Simulation summary

## NaZnAs [P4/nmm], donors: 5, acceptors: 5, bias: 0.3
Kwant, on bands from HSE06 with spin-orbit coupling results
tunnelling current at a reverse bias of 0.3 V: 4.8 log₁₀ of A/cm²
tunneling resistance-area product (RA) at zero bias: -4.6 log₁₀ of Ω cm²
tunnel diode peak current density JP: 3.1 log₁₀ of A/cm²

## Ga2Mg3Sb2TeSe2 [Imm2, #44], donors: 5, acceptors: 5, bias: 0.3
Kwant, on bands from HSE06 with spin-orbit coupling results
tunnelling current at a reverse bias of 0.3 V: 4.3 log₁₀ of A/cm²
tunneling resistance-area product (RA) at zero bias: -4 log₁₀ of Ω cm²
tunnel diode peak current density JP: 2.4 log₁₀ of A/cm²

## In3AlGeSiAs4 [Cm], donors: 10, acceptors: 10, bias: 0.3
Kwant, on bands from HSE06 with spin-orbit coupling results
tunnelling current at a reverse bias of 0.3 V: 6.6 log₁₀ of A/cm²
tunneling resistance-area product (RA) at zero bias: -6.8 log₁₀ of Ω cm²
tunnel diode peak current density JP: 5.6 log₁₀ of A/cm²

## GaIn2Mg3As3Se3 [Pmm2, #25], donors: 5, acceptors: 5, bias: 0.3
Kwant, on bands from HSE06 with spin-orbit coupling results
tunnelling current at a reverse bias of 0.3 V: 5.4 log₁₀ of A/cm²
tunneling resistance-area product (RA) at zero bias: -5.4 log₁₀ of Ω cm²
tunnel diode peak current density JP: 3.9 log₁₀ of A/cm²

## Ga3ZnCdAs3S2 [Cm, #8], donors: 5, acceptors: 5, bias: 0.3
Kwant, on bands from HSE06 with spin-orbit coupling results
tunnelling current at a reverse bias of 0.3 V: 4.7 log₁₀ of A/cm²
tunneling resistance-area product (RA) at zero bias: -4.6 log₁₀ of Ω cm²
tunnel diode peak current density JP: 3.1 log₁₀ of A/cm²

## InGeAsS [R3m, #160], donors: 5, acceptors: 5, bias: 0.3
Kwant, on bands from HSE06 with spin-orbit coupling results
tunnelling current at a reverse bias of 0.3 V: 4.6 log₁₀ of A/cm²
tunneling resistance-area product (RA) at zero bias: -3.7 log₁₀ of Ω cm²
tunnel diode peak current density JP: 1.7 log₁₀ of A/cm²

## MgAg2SiSe4 [I-4, #82], donors: 10, acceptors: 10, bias: 0.3
Kwant, on bands from HSE06 with spin-orbit coupling results
tunnelling current at a reverse bias of 0.3 V: 3.1 log₁₀ of A/cm²
tunneling resistance-area product (RA) at zero bias: -1.9 log₁₀ of Ω cm²
tunnel diode peak current density JP: 0.1 log₁₀ of A/cm²